Computed values

With r2SCAN, we obtain for L12 Rh₃V (+2.4% [001] uniaxial strain) (remark: without LO-TO splitting) a top zone-centre optical mode of 230 cm^-1.

With HSE06, we obtain for Ba₄HfO₈Sn in Cmmm, No. 65 a calculated bandgap of 4.98 eV.

With PET-MAD-S 1.6+D3(BJ) (machine-learned potential), we obtain for BaCaSe2 in P63/mmc an average lattice thermal conductivity at 300 K of 4.087 W/(m K), a phonon thermal conductivity κph in the plane normal to c at 300 K of 4.039 W/(m K), a c-axis lattice thermal conductivity at 300 K of 4.184 W/(m K) and an isotropic average of the lattice thermal conductivity tensor at 300 K in the absence of isotopic disorder of 4.213 W/(m K).

Calculations on Cu₃Mg₂Zn in R3̄m, No. 166 with HSE06 yield a volume per atom of 15.0 Å3/atom.

With SevenNet-l3i5 (machine-learned potential), we obtain for FePt₂Rh in I4̄m2, No. 119 (at p = 4 GPa) a lowest optical-branch frequency at the BZ center (negative for an imaginary mode) of 35.29 cm^-1.

With PBEsol+DMFT, we obtain for BiFeO₃ in Pm, No. 6 (remark: not the ground state) a highest long-lived on-site d-electron moment in the paramagnetic (PM) phase of 4.688 μB and a largest instantaneous d-electron local moment of 4.717 μB.

Calculations on Cd₃In₄Mg₄Zn in P4̄3m, No. 215 with PBEsol yield a DOS near EF (about ±0.4 eV) of 0.362 states/eV per atom.

With r2SCAN, we obtain for CaMnP₂Rh in I4̄m2, No. 119 a volume per atom of 15.4 Å3/atom.